| crystal | space group | system | method | remark | result |
|---|---|---|---|---|---|
| wurtzite AlN with In on 4.17% of the cation sites and La on 4.17% of the cation sites | - | stress-free, one quasi-random Al44In2La2N48 cell, single domain | DFT-r2SCAN | the same calculation in r2SCAN+rVV10 missed its lab check | d33 piezoelectric coefficient 5.4 pm/V; d31 piezoelectric coefficient -2.3 pm/V; d15 piezoelectric coefficient -3.7 pm/V; effective d33,f of a film clamped by its substrate, along c 4.02 pm/V |
| fluorite calcium fluoride | - | O-H pair (O_F–Hᵢ), 0 charge state, C_3v configuration | RPBE at r2SCAN's lattice | - | H-O bond distance at the defect site 0.968 Å; H...F separation between the hydrogen of the defect and the closest acceptor it points towards 2.304 Å |
| the aqueous cleavage of the Si-O bond of Si(CH3)-O at a corner of the cage Si4O6, whose other corners bear H (a cluster model of a low-k organosilicate) by water (helped by H3PO4) | - | 3 further explicit waters, etchant at 1 mol/L, direct path with no adduct | r2SCAN-D4/SMD//B3LYP-D4 | this method missed its lab check | G_rel of the reactant complex (RC) at 25 °C, with the infinitely separated reactants set to zero 20.5 kJ mol⁻¹; Gibbs free energy of the transition state (Si–O formation, Si–O cleavage and 4 H transfers) relative to the separated reactants at 25 °C 67.3 kJ mol⁻¹; relative Gibbs energy of the post-reaction complex (25 °C, separated reactants as zero) -48.7 kJ mol⁻¹ |
| atomic Cl adsorbed on Si-terminated CoSi2(111) precovered with 2.0 Co(Cp) per nm² | - | 1.49 nm² surface supercell | RPBE//rev-vdW-DF2 | the same calculation in rev-vdW-DF2 missed its lab check on clean surfaces; the clean surface's cell may differ in width | adsorption energy relative to that on the clean surface (positive = destabilized) -0.33 eV |
| alpha-alumina | R3̄c | Ga atom occupying an Al lattice site, total magnetic moment 1 μB for q = +1 and 0 μB for q = 0 | DD-r2SCAN | - | (+1/0) donor level above the valence band 1.16 eV; (+1/0) donor level below the conduction band 8.99 eV |
| elementary step *BH → *B + *H on Rh(111) | - | - | harmonic transition-state theory on r2SCAN+rVV10//rev-vdW-DF2 | the same calculation in rev-vdW-DF2 missed its lab check on barriers; the slab's lower magnetic state isn't used | log10 of the rate constant of the forward reaction in s⁻¹ at 200 °C 9.4; log10 of the rate constant of the forward reaction in s⁻¹ at 300 °C 10.0; log10 of the rate constant of the forward reaction in s⁻¹ at 400 °C 10.5; log10 of the reverse reaction rate per site in s⁻¹ at unit coverages and 300 °C 10.2 |
| H-occupied O vacancy in amorphous In-Zn oxide with In:Zn = 1:5 | - | - | DD-PBE0 | a learned potential made the glass; not checked against measurements | std. dev. of the lowest single-hop energy barrier over sites, H migration among metal sites, charge state +1 0.62 eV |
| cyclo[C(CCH₂)CHCHCHCH]/δ-Ni₂Si(100), Ni-terminated (axes b < a < c) | - | - | optB88-vdW//rev-vdW-DF2 | the same calculation in rev-vdW-DF2 missed its lab check | Ead (negative = bound) -2.80 eV; formation energy (reference species: CH₄(g), H₂(g)) 7.29 eV |
| CH2CCHCCH adsorbed on Al/Ni-terminated NiAl(110) | - | - | detailed balance with unit sticking on optB88-vdW//rev-vdW-DF2 | the same calculation in rev-vdW-DF2 missed its lab check on binding energies | log10(k_des/s⁻¹) at 200 °C -9.3; log10(k_des/s⁻¹) at 300 °C -4.2; log10(k_des/s⁻¹) at 400 °C -0.6 |
| amorphous MoO₃ surface bearing 4.1 OH groups per square nanometer, a model of the native oxide on Mo metal | - | reaction O-H* + MoO2Br2 → O-MoOBr2(OH)*, cell footprint 1.46 nm², gas pressure set to 10 Pa | transition-state theory on optB88-vdW//r2SCAN+rVV10 | r2SCAN+rVV10 missed its lab check on sticking probabilities; an upper limit; from a constrained structure, not a true saddle; one patch of a glass that a learned potential made; the product can fall back, so it assumes a further step that takes 1 s; with estimated vibrations | base-10 logarithm of the per-site net rate in s⁻¹ at 150 °C, assuming no competing reactions -6.2; base-10 logarithm of the per-site net rate in s⁻¹ at 250 °C, assuming no competing reactions -7.7; base-10 logarithm of the per-site net rate in s⁻¹ at 350 °C, assuming no competing reactions -8.7; base-10 logarithm of the per-site net rate in s⁻¹ at 450 °C, assuming no competing reactions -9.5 |
| am-InGaZnO₄ with a surface OH concentration of 6.9 per nm² | - | C atom (in C10H14InO4; bonded to 3 H and C; one of 4 alike) of the adsorbed product of the step O-H* + In(acac)3 → O-In(acac)2* + Hacac, coverage = 0.86/nm2 | r2SCAN on r2SCAN+rVV10 geometries | one small patch, and a learned potential made the glass; the surface is metastable, as it has a lower form; the product may have lower forms | initial-state Bader charge of C (no core hole) -0.01 e; Bader charge on C in the core-hole state, including the charge of the hole -1.13 e; adsorbate's uptake of Bader electrons in response to core ionisation (overstates the charge transfer) 0.11; difference between the highest and lowest initial-state C 1s shifts of like atoms 0.33 eV |
| cubic scandium oxide | Ia3̄ | H-H pair (Hᵢ–Hᵢ), energetically preferred configuration in each charge state | DFT-HSE06 | the pair may not be bound; not checked against measurements | lowest principal value of the elastic dipole tensor for q = +2, EF = E_VBM (positive = expansive) 4.5 eV; elastic dipole P_mid (intermediate eigenvalue, positive for outward expansion of the crystal), charge +2, EF = VBM 6.3 eV; largest elastic dipole eigenvalue at charge +2, Fermi energy at the valence-band maximum (positive if the lattice expands) 8.9 eV |
| gaseous SiEt2Cl2⁻ | - | doublet, anion of: dichlorodiethylsilane | ωB97X-D3(BJ) | the ion is at best metastable | net atomic charge of silicon in the Hirshfeld scheme 0.18 e; Hirshfeld charge per ethyl ligand -0.22 e; net charge on each Cl atom from Hirshfeld population analysis -0.37 e; Hirshfeld atomic spin population of silicon 0.58; Hirshfeld spin population on each ethyl ligand 0.06; Hirshfeld spin population on each Cl atom 0.15 |
| fluorinated bixbyite Y2O3(111), with 3.1 F per nm² | - | reaction Y* + F* + SiCl4(g) → YCl* + SiFCl3(g) at a top Y atom (originally bonded to 3 O and 3 F), 1.94 nm² cell | RPBE//r2SCAN+rVV10 | not checked against measurements | ΔE of ligand uptake -0.28 eV |
| amorphous InGaO_x (In/Ga = 3/1) | - | In atom (neighbours O at 2.11, 2.11, 2.17, 2.17 and 2.24 Å; nearest metal In at 3.09 Å; 2.2 Å from the defect) at an O vacancy (charge +1; the missing O was bonded to 4 In; nearest metals In at 2.0 Å, In at 2.2 Å, In at 2.3 Å, In at 3.0 Å and Ga at 3.2 Å) | LAK on r2SCAN geometries | a learned potential made the glass; it may ionize in a larger cell; this form is never the stable one in HSE06 | local s spin magnetization inside the PAW sphere 0.012 electrons; α minus β p-electron population in the atom's PAW sphere 0.007 electrons; atomic d spin population ρd within the PAW radius 0.006 electrons |
| 5-layer stack of BN in Ab Bc Ab Ba Ac stacking | - | stacking listed bottom to top, anions in uppercase | HSE06 on r2SCAN+rVV10 geometries | not checked against measurements | E_VBM(K) − E_vac (top side) -6.513 eV; projected weight of the highest-energy valence band state on layer 1 from the bottom 98 %; projected weight of the highest-energy valence band state on layer 2 from the bottom 0.00 %; projected weight of the highest-energy valence band state on layer 3 from the bottom 2 %; projected weight of the highest-energy valence band state on layer 4 from the bottom 0.00 %; projected weight of the highest-energy valence band state on layer 5 from the bottom 0.00 % |